First-principles data

Q: What does PBEsol, Reuss's bound at 300 K give for LaRu2Si2 [No. 139]?
A: The Reuss-averaged bulk modulus at 300 K (PBEsol) is 127 GPa.

Q: What does PBEsol, Reuss's bound at 300 K give for LaHfP2 [No. 166]?
A: The Reuss-averaged bulk modulus at 300 K (PBEsol) is 107.7 GPa.

Task: estimate the PBEsol, Reuss's bound at 300 K result for CeRh4B4 [No. 137].
Answer: Reuss-averaged bulk modulus at 300 K (PBEsol) 239.5 GPa

Task: estimate the PBEsol, Reuss's bound at 300 K result for Na2Sr2PbO5 [No. 2].
Answer: Reuss-averaged bulk modulus at 300 K (PBEsol) 70.3 GPa

Q: What does PBEsol, Reuss's bound at 300 K give for B2 YbAu?
A: The Reuss-averaged bulk modulus at 300 K (PBEsol) is 71.4 GPa.

Q: What does PBEsol, Reuss's bound at 300 K give for Mg3Ru2 [P4132]?
A: The Reuss-averaged bulk modulus at 300 K (PBEsol) is 110.9 GPa.

Q: What does PBEsol, Reuss's bound at 300 K give for Li3AcBi2 [P-3m1]?
A: The Reuss-averaged bulk modulus at 300 K (PBEsol) is 35 GPa.

Q: What does PBEsol, Reuss's bound at 300 K give for B1 scandium phosphide?
A: The Reuss-averaged bulk modulus at 300 K (PBEsol) is 100.5 GPa.

Q: What does PBEsol, Reuss's bound at 300 K give for Li3TbBi2 [No. 164]?
A: The Reuss-averaged bulk modulus at 300 K (PBEsol) is 39 GPa.

Q: What does PBEsol, Reuss's bound at 300 K give for AlSiS4 [No. 12]?
A: The Reuss-averaged bulk modulus at 300 K (PBEsol) is 34 GPa.

Task: estimate the PBEsol, Reuss's bound at 300 K result for PrAgAs2 [No. 62].
Answer: Reuss-averaged bulk modulus at 300 K (PBEsol) 80 GPa

Task: estimate the PBEsol, Reuss's bound at 300 K result for TaNiB2 [Pnma].
Answer: Reuss-averaged bulk modulus at 300 K (PBEsol) 292.3 GPa